Relaxed structures from a DFT study of Mg on Si's site at the perfect screw dislocation in SiC (F-43m)

They can include metastable forms and reference structures, such as a clean host or a free molecule. Learned potentials proposed many of the starting structures, and made any amorphous part.

The defect in the dipole's cell (C288MgSi287), relaxed in r2SCAN:
576
Lattice="16.3671 -15.1168 1.5399 15.8743 15.1168 -1.5401 0 0 12.3218" pbc="T T T"
Si 23.152 7.876 -0.761
C 10.641 7.184 -0.557
C 21.356 7.288 -0.612
C 19.577 4.767 -0.451
Si 10.643 5.302 -0.509
Si 12.421 7.83 -0.456
Si 19.549 10.428 -0.468
C 14.234 4.709 -0.377
Si 16.008 5.359 -0.377
C 15.999 7.246 -0.41
Si 17.777 7.894 -0.445
C 12.417 9.716 -0.425
C 17.769 9.782 -0.402
Si 14.19 10.367 -0.362
Si 14.261 2.823 -0.266
C 14.171 12.252 -0.251
Si 15.934 12.911 -0.224
Si 17.867 0.345 -0.026
Si 31.344 0.307 0.015
C 15.882 14.797 -0.032
C 10.923 -0.392 0.052
C 21.479 -0.274 0.074
Si 4.423 0.369 0.066
C 19.792 -2.798 0.338
Si 10.877 -2.28 0.298
C 4.374 2.248 0.298
Si 27.688 2.789 0.312
Si 21.583 -2.18 0.431
C 25.899 2.131 0.385
C 9.127 -2.989 0.522
Si 6.147 2.866 0.507
Si 9.095 -4.816 0.597
C 6.142 4.751 0.589
C 23.4 -5.348 0.687
Si 24.064 5.351 0.677
C 24.065 7.238 0.723
C 7.284 -5.358 0.832
Si 7.937 5.335 0.824
C 7.942 7.222 0.784
Si 25.185 -4.745 0.929
C 22.253 4.797 0.868
Si 9.737 7.821 0.939
C 25.163 -2.816 1.011
Si 22.245 2.934 0.965
Si 20.462 7.911 0.973
C 20.459 9.801 1.026
Si 5.422 -2.135 1.14
C 8.271 -0.462 1.123
C 9.805 2.142 1.081
C 11.552 4.681 1.075
Si 13.33 5.327 1.139
Si 18.682 5.387 1.103
C 13.321 7.213 1.101
C 18.678 7.274 1.076
Si 15.098 7.862 1.132
Si 11.513 10.345 1.101
C 3.649 -2.797 1.196
Si 26.952 -2.245 1.221
C 20.486 2.25 1.205
Si 11.575 2.794 1.185
C 16.906 4.739 1.172
C 15.088 9.748 1.169
Si 16.863 10.399 1.166
C 15.162 2.194 1.311
Si 16.926 2.852 1.284
C 16.836 12.285 1.28
C 26.854 -0.367 1.448
C 18.743 -0.289 1.537
Si 1.753 0.34 1.546
Si 9.947 0.265 1.466
Si 15.223 0.308 1.519
Si 28.656 0.285 1.543
Si 20.488 0.359 1.535
C 13.471 -0.351 1.562
C 5.318 -0.256 1.575
C 15.41 -12.922 1.743
Si 17.176 -12.267 1.769
C 17.082 -2.835 1.778
Si 13.518 -2.236 1.753
Si 18.85 -2.178 1.81
C 28.599 2.165 1.798
Si 3.474 2.873 1.841
C 17.154 -10.381 1.877
Si 13.577 -9.792 1.91
Si 18.93 -9.736 1.943
Si 15.345 -7.257 1.92
C 15.334 -5.371 1.886
Si 17.109 -4.722 1.891
C 11.754 -2.887 1.854
C 11.795 -10.436 1.968
C 13.566 -7.904 1.951
C 18.924 -7.85 1.973
C 20.704 -5.326 2.034
Si 11.764 -4.771 1.957
Si 8.181 -2.249 2.009
Si 9.985 -7.282 2.114
Si 20.707 -7.214 2.075
C 9.985 -5.404 2.116
C 22.51 -2.804 2.09
Si 6.998 0.443 2.107
C 7.053 2.306 2.101
Si 24.97 2.817 2.079
C 25 4.715 2.138
Si 22.498 -4.705 2.172
Si 23.156 7.879 2.32
Si 6.377 -4.694 2.437
C 23.194 2.425 2.395
C 8.858 4.693 2.438
C 26.105 -5.419 2.483
C 6.385 -2.793 2.535
Si 8.859 2.801 2.501
Si 21.363 5.392 2.473
C 10.637 7.199 2.525
C 21.363 7.277 2.475
Si 24.328 -2.276 2.645
C 19.58 4.764 2.631
Si 10.645 5.311 2.571
Si 12.418 7.836 2.624
Si 17.776 7.891 2.635
Si 19.547 10.421 2.613
C 27.867 -2.884 2.745
Mg 23.049 0.434 2.705
Si 19.589 2.878 2.747
C 14.23 4.703 2.704
Si 16.005 5.356 2.704
C 15.997 7.243 2.67
C 12.41 9.723 2.653
C 17.767 9.778 2.677
Si 14.186 10.371 2.718
Si 2.727 -2.175 2.803
Si 29.634 -2.233 2.845
C 12.48 2.158 2.788
C 17.823 2.226 2.843
Si 14.253 2.814 2.815
C 14.162 12.258 2.829
Si 15.929 12.913 2.858
C 29.598 -0.347 3.029
C 10.731 -0.376 3.138
C 21.234 -0.363 3.086
C 2.631 -0.292 3.053
C 16.119 -0.323 3.086
Si 12.533 0.278 3.052
Si 17.865 0.336 3.056
Si 26.071 0.25 3.137
Si 31.349 0.309 3.075
Si 4.366 0.359 3.139
C 15.87 14.799 3.053
C 18.076 -12.892 3.287
Si 14.5 -12.3 3.316
C 14.417 -2.866 3.309
Si 16.178 -2.209 3.282
C 14.476 -10.413 3.426
Si 16.252 -9.764 3.426
Si 14.437 -4.751 3.418
C 19.739 -2.845 3.416
Si 10.834 -2.252 3.378
C 4.371 2.249 3.379
Si 27.693 2.796 3.404
C 19.826 -10.361 3.491
C 16.24 -7.879 3.462
Si 12.671 -7.28 3.509
Si 18.018 -7.236 3.496
C 12.666 -5.397 3.483
C 18.003 -5.355 3.458
Si 19.78 -4.714 3.528
Si 21.498 -2.152 3.468
C 24.534 -0.602 3.52
C 25.924 2.145 3.497
Si 10.899 -9.796 3.556
Si 21.606 -9.732 3.634
C 10.895 -7.915 3.608
C 21.604 -7.854 3.648
C 9.045 -2.819 3.598
Si 6.136 2.92 3.598
Si 9.064 -4.742 3.674
C 6.138 4.779 3.677
Si 24.062 5.338 3.748
Si 23.396 -7.26 3.811
C 23.402 -5.383 3.769
C 24.063 7.23 3.802
C 7.279 -5.345 3.914
Si 7.941 5.338 3.908
C 7.944 7.222 3.869
Si 25.218 -4.86 4.018
Si 22.272 2.863 4.017
C 22.262 4.756 3.981
Si 9.741 7.811 4.045
C 25.256 -3.056 4.117
Si 20.458 7.905 4.053
C 20.452 9.791 4.107
Si 5.423 -2.158 4.218
C 9.785 2.114 4.184
C 11.546 4.67 4.156
Si 13.327 5.322 4.219
Si 18.681 5.384 4.181
C 13.319 7.21 4.179
C 18.675 7.27 4.156
Si 15.097 7.861 4.211
C 15.089 9.749 4.246
Si 11.517 10.334 4.195
Si 16.864 10.401 4.244
C 3.649 -2.809 4.275
Si 26.989 -2.281 4.309
C 20.488 2.239 4.281
Si 11.565 2.778 4.272
C 16.905 4.737 4.252
C 15.16 2.193 4.389
Si 16.925 2.85 4.362
C 16.839 12.288 4.358
Si 20.48 0.341 4.547
C 13.468 -0.355 4.612
C 27.076 -0.386 4.552
C 5.26 -0.291 4.631
Si 1.751 0.34 4.636
Si 15.217 0.305 4.583
Si 28.754 0.283 4.631
Si 6.98 0.416 4.624
C 18.726 -0.296 4.653
Si 9.902 0.24 4.725
C 15.411 -12.922 4.819
Si 17.176 -12.268 4.847
Si 13.512 -2.241 4.821
C 11.748 -2.895 4.912
C 17.071 -2.839 4.864
Si 18.835 -2.182 4.882
C 28.625 2.167 4.879
Si 3.474 2.874 4.924
C 17.153 -10.382 4.957
Si 13.577 -9.789 4.993
Si 18.929 -9.739 5.023
C 13.567 -7.902 5.035
Si 15.344 -7.258 5.002
C 15.331 -5.372 4.97
Si 11.761 -4.777 5.026
Si 17.105 -4.725 4.972
C 11.801 -10.43 5.055
C 18.921 -7.855 5.053
C 20.695 -5.341 5.109
C 22.481 -2.839 5.132
Si 24.968 2.789 5.146
Si 9.982 -7.288 5.175
Si 20.704 -7.223 5.153
C 9.981 -5.408 5.166
Si 22.484 -4.722 5.235
C 24.428 -0.523 5.152
C 7.043 2.237 5.159
C 24.969 4.688 5.223
Si 8.174 -2.301 5.266
Si 23.152 7.871 5.399
Si 6.366 -4.709 5.525
Si 24.3 -2.343 5.513
C 23.166 2.219 5.539
C 8.85 4.684 5.518
Si 21.358 5.395 5.546
C 26.112 -5.436 5.606
C 6.367 -2.821 5.637
C 8.264 -0.472 5.609
Si 8.839 2.793 5.58
C 10.644 7.177 5.61
C 21.358 7.276 5.554
C 19.578 4.76 5.71
Si 10.644 5.297 5.655
Si 12.422 7.827 5.706
Si 17.776 7.894 5.714
C 12.421 9.712 5.737
Si 19.549 10.428 5.692
Si 19.59 2.874 5.812
C 14.233 4.708 5.784
Si 16.007 5.359 5.783
C 15.998 7.246 5.75
C 17.768 9.782 5.758
Si 14.192 10.365 5.8
C 27.875 -2.9 5.851
Si 2.732 -2.168 5.882
Si 29.637 -2.239 5.938
C 12.498 2.162 5.87
C 17.821 2.226 5.925
Si 14.26 2.821 5.895
C 14.175 12.251 5.91
Si 15.936 12.911 5.937
Si 26.044 0.226 6.03
C 29.608 -0.353 6.148
C 2.661 -0.285 6.138
C 21.377 -0.299 6.137
Si 12.617 0.278 6.132
Si 17.845 0.338 6.136
Si 23.109 0.393 6.087
C 15.885 14.797 6.132
C 10.923 -0.393 6.215
C 16.095 -0.322 6.176
Si 31.351 0.308 6.177
Si 4.423 0.369 6.227
C 18.075 -12.89 6.369
Si 14.511 -12.293 6.397
C 14.404 -2.863 6.392
Si 16.168 -2.208 6.363
C 14.484 -10.408 6.507
Si 16.257 -9.76 6.506
C 16.245 -7.875 6.542
C 18.012 -5.344 6.538
Si 14.43 -4.75 6.499
C 19.764 -2.816 6.489
Si 10.876 -2.281 6.46
Si 21.539 -2.167 6.541
C 4.374 2.249 6.459
Si 27.69 2.781 6.471
C 19.828 -10.358 6.573
Si 10.886 -9.806 6.635
Si 12.664 -7.282 6.59
Si 18.023 -7.23 6.575
C 12.655 -5.395 6.565
Si 19.792 -4.703 6.602
C 25.908 2.113 6.555
Si 21.607 -9.723 6.725
C 10.879 -7.913 6.689
C 21.608 -7.843 6.732
C 9.127 -2.99 6.684
Si 6.147 2.866 6.669
C 23.402 -5.355 6.846
Si 9.094 -4.818 6.758
C 6.143 4.752 6.751
Si 24.064 5.346 6.83
Si 23.403 -7.246 6.892
C 7.944 7.224 6.946
C 24.064 7.233 6.885
C 7.283 -5.362 6.994
C 22.26 4.78 7.049
Si 7.938 5.335 6.986
Si 25.191 -4.763 7.091
Si 22.258 2.918 7.103
Si 9.739 7.82 7.104
Si 20.46 7.912 7.13
C 25.175 -2.845 7.176
C 9.805 2.142 7.243
C 11.552 4.679 7.238
C 18.677 7.274 7.235
C 20.458 9.802 7.185
Si 5.422 -2.135 7.301
C 8.271 -0.463 7.284
Si 11.575 2.793 7.347
C 16.905 4.74 7.332
Si 13.33 5.326 7.3
Si 18.68 5.388 7.258
C 13.322 7.212 7.263
Si 15.098 7.862 7.293
C 15.089 9.748 7.33
Si 11.519 10.338 7.263
Si 16.864 10.399 7.326
C 3.649 -2.797 7.356
Si 26.961 -2.26 7.383
C 20.491 2.254 7.361
Si 16.925 2.854 7.442
C 16.837 12.285 7.442
C 15.161 2.195 7.474
C 26.872 -0.38 7.618
Si 9.947 0.265 7.628
Si 20.488 0.368 7.614
C 13.47 -0.351 7.731
C 5.318 -0.256 7.736
C 18.756 -0.292 7.716
Si 1.755 0.341 7.708
Si 15.219 0.309 7.687
Si 28.669 0.278 7.701
C 15.414 -12.921 7.903
Si 17.179 -12.265 7.929
C 17.082 -2.833 7.941
Si 13.517 -2.237 7.917
C 17.156 -10.378 8.038
C 15.334 -5.37 8.048
C 11.754 -2.889 8.017
Si 18.848 -2.179 7.959
C 28.607 2.162 7.958
Si 3.476 2.876 8.002
C 11.793 -10.441 8.131
Si 13.575 -9.793 8.07
Si 18.931 -9.734 8.104
C 13.566 -7.905 8.113
C 18.925 -7.846 8.133
Si 15.345 -7.257 8.081
Si 11.763 -4.773 8.119
Si 17.11 -4.721 8.05
Si 20.709 -7.21 8.234
C 20.706 -5.32 8.19
C 22.508 -2.796 8.233
Si 8.181 -2.249 8.169
Si 24.989 2.809 8.22
Si 9.984 -7.285 8.273
C 9.984 -5.407 8.278
Si 22.499 -4.702 8.322
Si 6.998 0.443 8.268
C 7.054 2.307 8.262
C 24.982 4.699 8.3
Si 23.156 7.884 8.478
C 26.109 -5.418 8.648
Si 6.376 -4.694 8.597
Si 23.14 0.444 8.588
C 23.176 2.312 8.603
C 8.859 4.694 8.599
Si 21.358 5.407 8.626
C 21.361 7.285 8.633
C 6.385 -2.793 8.695
Si 24.308 -2.27 8.746
Si 8.859 2.803 8.662
Si 10.645 5.312 8.733
C 10.638 7.201 8.689
C 19.579 4.77 8.789
C 15.997 7.243 8.831
Si 12.42 7.835 8.786
Si 17.775 7.892 8.795
C 12.412 9.722 8.817
C 17.768 9.778 8.838
Si 19.547 10.424 8.772
C 27.877 -2.892 8.908
Si 19.585 2.89 8.891
C 14.229 4.704 8.865
Si 16.005 5.357 8.864
Si 14.188 10.369 8.88
Si 2.728 -2.173 8.963
Si 29.642 -2.237 9.006
C 12.48 2.159 8.95
C 17.828 2.231 9.003
Si 14.252 2.816 8.977
C 14.164 12.257 8.992
Si 15.93 12.913 9.02
C 29.598 -0.35 9.195
C 2.632 -0.291 9.215
C 21.464 -0.247 9.205
Si 12.531 0.279 9.216
Si 17.88 0.347 9.215
Si 31.35 0.309 9.239
C 15.869 14.799 9.216
C 10.729 -0.376 9.3
C 16.136 -0.319 9.257
Si 26.094 0.272 9.272
Si 4.366 0.361 9.3
C 18.078 -12.889 9.448
Si 16.187 -2.206 9.447
Si 14.506 -12.299 9.475
C 14.423 -2.863 9.473
Si 10.834 -2.251 9.54
C 4.372 2.251 9.54
C 14.479 -10.411 9.587
Si 16.256 -9.76 9.586
C 16.246 -7.872 9.623
C 12.667 -5.398 9.645
C 18.017 -5.336 9.618
Si 14.44 -4.749 9.58
C 19.774 -2.798 9.568
Si 21.546 -2.146 9.629
C 24.419 -0.463 9.586
C 25.934 2.151 9.647
Si 27.708 2.801 9.558
C 19.829 -10.357 9.652
Si 10.896 -9.804 9.715
Si 12.671 -7.282 9.67
Si 18.025 -7.226 9.656
Si 19.798 -4.694 9.684
Si 21.608 -9.727 9.795
C 10.89 -7.922 9.769
C 21.608 -7.846 9.808
Si 9.065 -4.741 9.835
C 9.045 -2.818 9.76
Si 6.136 2.923 9.759
C 6.139 4.782 9.838
C 23.406 -5.364 9.926
Si 24.063 5.354 9.907
Si 23.4 -7.251 9.97
C 7.944 7.23 10.028
C 24.064 7.238 9.961
C 7.279 -5.342 10.074
C 22.26 4.785 10.128
Si 7.941 5.343 10.068
Si 25.218 -4.824 10.165
C 25.248 -2.991 10.243
Si 22.253 2.923 10.16
Si 9.737 7.826 10.2
Si 20.456 7.913 10.212
C 9.785 2.116 10.344
C 11.546 4.672 10.317
Si 18.678 5.388 10.342
C 13.32 7.211 10.341
C 18.675 7.272 10.316
C 20.451 9.796 10.267
C 3.649 -2.807 10.435
Si 5.423 -2.156 10.379
C 20.492 2.276 10.438
Si 11.565 2.78 10.434
C 16.905 4.739 10.412
Si 13.327 5.323 10.38
Si 15.098 7.861 10.373
C 15.089 9.749 10.409
Si 11.516 10.34 10.355
Si 16.865 10.4 10.406
Si 27.001 -2.283 10.462
C 15.162 2.195 10.549
Si 16.925 2.854 10.523
C 16.84 12.288 10.519
C 27.043 -0.389 10.701
Si 15.22 0.308 10.745
Si 20.532 0.413 10.666
C 13.471 -0.353 10.773
C 5.26 -0.29 10.792
C 18.806 -0.283 10.805
Si 1.751 0.341 10.798
Si 28.744 0.281 10.788
Si 6.98 0.417 10.784
Si 9.9 0.241 10.886
C 15.413 -12.921 10.98
Si 17.178 -12.266 11.008
C 17.097 -2.825 11.027
Si 13.515 -2.238 10.983
C 28.622 2.166 11.039
C 17.156 -10.379 11.118
C 15.34 -5.365 11.131
Si 17.117 -4.716 11.134
C 11.751 -2.893 11.072
Si 18.87 -2.174 11.052
Si 3.474 2.875 11.085
C 11.802 -10.429 11.214
Si 13.581 -9.786 11.153
Si 18.931 -9.735 11.184
C 13.57 -7.899 11.195
C 18.924 -7.848 11.213
Si 15.349 -7.253 11.163
Si 11.763 -4.775 11.186
Si 9.984 -7.284 11.335
Si 20.707 -7.216 11.314
C 9.982 -5.405 11.327
C 20.701 -5.327 11.269
C 22.489 -2.821 11.298
C 24.393 -0.475 11.266
C 7.043 2.239 11.319
Si 24.99 2.818 11.287
Si 22.49 -4.717 11.398
Si 8.174 -2.3 11.427
C 24.972 4.702 11.378
Si 6.366 -4.706 11.685
Si 24.294 -2.312 11.661
C 23.161 2.288 11.65
Si 8.839 2.795 11.74
C 8.849 4.687 11.677
Si 21.352 5.414 11.705
C 26.103 -5.41 11.757
C 6.367 -2.82 11.798
C 8.264 -0.471 11.77
Si 23 0.504 11.829
C 27.87 -2.893 12.01
Si 2.733 -2.168 12.043
C 12.498 2.163 12.03
Si 19.586 2.885 11.99
Si 29.635 -2.238 12.099
C 17.823 2.229 12.081
Si 26.042 0.267 12.192
C 29.594 -0.352 12.306
C 2.661 -0.285 12.299
C 16.112 -0.318 12.322
Si 12.617 0.279 12.291
C 18.074 -12.89 12.53
C 14.411 -2.859 12.55
Si 16.178 -2.204 12.524
Si 14.512 -12.293 12.557
C 14.484 -10.407 12.667
C 19.828 -10.357 12.733
Si 16.258 -9.759 12.667
C 16.248 -7.872 12.703
Si 18.027 -7.226 12.738
C 12.658 -5.391 12.724
C 18.02 -5.337 12.7
Si 14.435 -4.746 12.66
Si 10.892 -9.797 12.796
C 10.882 -7.908 12.848
Si 12.667 -7.278 12.751
Si 19.803 -4.696 12.771
Si 21.607 -9.721 12.886
C 21.608 -7.84 12.892
Si 23.402 -7.242 13.054
